Calculated properties

- polar Pca2_1 Hf0.5Zr0.5O2(001) slab between the N faces of two TiN(111) electrodes shorted together, 8 cation planes thick, ordered alloy, rock-salt TiN strained to fit the film, abrupt single-domain model, polarization counted from cubic fluorite, with 1 O added for each outermost cation at its top interface, polarized away from the top interface: LDA on r2SCAN+rVV10 geometries (remark: not checked against measurements; an electrode reconstructed; sensitive to spin; an electrode reconstructed in the reference capacitor) n-type Schottky barrier shift at the top interface with respect to the stoichiometric case 0.96 eV